Simulation summary

decomposition of surface-bound NH3 to surface-bound NH2 and H on Mo(110) with 2.7 coadsorbed CH2CHCH2 per nm², slab cell with a surface area of 1.12 nm² by rev-vdW-DF2 (remark: the barrier may be too high, as the path starts above the reactants' lowest state) => transition-state N–H bond length for the bond being broken 1.36 Å, TS imaginary mode frequency with a frozen slab (absolute value) 1259 1/cm, net Bader charge on the adsorbate in the activated complex -0.32 e, ZPE correction to the forward barrier -0.17 eV
the aqueous cleavage of the Ge-H bond of Ge(SiH3)3-H (a cluster model of SiGe) by F⁻, 3 further explicit waters, etchant at 1 mol/L, direct path with no adduct by PBE0-D3(BJ)/SMD//B3LYP-D4 (remark: this method missed its lab check; a lower path may exist; ωB97M-V's barriers for Ge and SiGe are far above those from measured etch rates) => Gibbs free energy barrier at 25 °C (largest rise from the reactants or any preceding minimum) 186.3 kJ/mol, per-bond log10 TST rate (rate in s⁻¹) for 1 M etchant at T = 25 °C -19.8
CO* → C* + O* on Ir(211) by harmonic transition-state theory on optB88-vdW//rev-vdW-DF2 (remark: the same calculation in rev-vdW-DF2 missed its lab check on barriers) => log10 k_fwd (s⁻¹) at 200 °C -11.0, log10 k_fwd (s⁻¹) at 300 °C -7.0, log10 k_fwd (s⁻¹) at 400 °C -4.3, log10 k_b (s⁻¹ per site, unit coverages) at 300 °C 1.1, log10 of the reaction probability per gas-surface collision at 300 °C -2.2
In2O3 with an amorphous structure, O atom (bonded to 4 In; 3.13 Å from the defect) (the higher in coupling of 2 such) at an O vacancy holding two H (charge 0; as two H on metals; the missing O was bonded to 4 In; nearest metals In at 1.8 Å, In at 2.4 Å, In at 2.5 Å, In at 3.1 Å and In at 3.7 Å) by HSE06 on r²SCAN geometries (remark: such values missed their lab check; a learned potential made the glass) => C_Q(¹⁷O) 2.10 MHz